First-principles data

compound & space group & system & method & remark & result \\
\hline
NaAgH2F4 & C2/m & (010) surface, 3.5 Å film & PBEsol & - & ionization energy 6.17 eV \\
(0001)-oriented hexagonal germania surface & - & 5.6 Å thick film & rigid-ion Morse (force field) & - & surface energy 2.29 J/m² \\
CoNi3Si8 & P4/mmm & neutral point defect V_Ni (site 1 of 2), relative to the pure elements, supercell of 48 atoms & PBE & doubtful: it includes the strain energy of another functional's geometry & formation energy 2.05 eV \\
Mo4Se3Te5 & Cm & - & rVV10 & - & formation energy -0.32 eV per atom \\